At the PBE+D3(BJ) level, GaInNAs (#156) shows a density of states within about 0.2 eV of the Fermi level of 0.109 states/eV per atom.
At the PBEsol level, TiRuSrBaO6 (#131) (remark: doubtful) shows a density of states within about 0.4 eV of the Fermi level of 0.389 states/eV per atom and a largest spin moment on one atom of 0.099 μB.